Simulation summary

Task: estimate the MS0 result for a neutral mercury vacancy (VHg) in Mg3HgS4 (Cmmm, #65) (32-atom cell, μ_i = μ_i(pure element)) (remark: doubtful: it includes the strain energy of another functional's geometry).
Answer: defect formation enthalpy ΔH_f 1.52 eV

Task: estimate the HSE06 result for neutral tin on the tellurium site (SnTe) (next to 1 Ag, 2 In and 3 Sn) in AgSn2InTe4 (P2/m, #10) (32-atom cell, μ_i = μ_i(pure element)) (remark: doubtful: it includes the strain energy of another functional's geometry).
Answer: defect formation enthalpy ΔH_f 1.04 eV

Q: What does PBEsol give for neutral aluminum on the gallium site (AlGa) (4-fold site) in Ba2ZnGa3Al4 (P-4m2, #115) (30-atom cell, μ_i = μ_i(pure element))?
A: The defect formation enthalpy ΔH_f is 0.31 eV.

Q: What does HSE06 give for a neutral N vacancy (next to 3 Al and 1 Ga) in Ga2AlN2P (P3m1) (24-atom cell, from the pure elements) (remark: doubtful: it includes the strain energy of another functional's geometry)?
A: The defect formation enthalpy ΔH_f is 4.45 eV.

Task: estimate the BLYP result for a neutral C vacancy in TiCrC (R3m) (36-atom cell, from the pure elements) (remark: doubtful: it includes the strain energy of another functional's geometry).
Answer: defect formation enthalpy ΔH_f 1.62 eV

Task: estimate the LDA result for a neutral niobium vacancy (VNb) in ScNb2Si2 (P4/mbm, #127) (30-atom cell, μ_i = μ_i(pure element)) (remark: doubtful: it includes the strain energy of another functional's geometry).
Answer: defect formation enthalpy ΔH_f 3.69 eV

Q: What does HSE06 give for neutral lithium on the zinc site (LiZn) (3-fold site) in LiZnBO3 (P-1, #2) (48-atom cell, μ_i = μ_i(pure element)) (remark: doubtful: it includes the strain energy of another functional's geometry)?
A: The defect formation enthalpy ΔH_f is 1.66 eV.

Task: estimate the HSE06 result for a neutral N vacancy in Ti5Al2CN2 (R-3m) (40-atom cell, from the pure elements) (remark: doubtful: it includes the strain energy of another functional's geometry).
Answer: defect formation enthalpy ΔH_f 3.62 eV